{"compound": "CHCOH adsorbed on the Rh(100) surface", "method": "rev-vdW-DF2", "shortest C–Rh bond length between adsorbate and surface [angstrom]": 2.06, "intramolecular C–H bond length of the adsorbed species [angstrom]": 1.10, "d(C–C) in the adsorbate [angstrom]": 1.43, "intramolecular C–O bond length of the adsorbed species [angstrom]": 1.36, "intramolecular O–H bond length of the adsorbed species [angstrom]": 0.98}
{"compound": "CH3 adsorbed on Si-terminated MnP-type RhSi(011) (axes b < a < c) precovered with 8.8 CH3 per nm²", "system": "1.58 nm² cell", "method": "rev-vdW-DF2", "remark": "the layer rearranges into a lower form than its reference; the search may have missed a lower arrangement of the layer", "shortest C–Rh bond length between adsorbate and surface [angstrom]": 2.17, "largest C-H bond length inside the adsorbate [angstrom]": 1.12}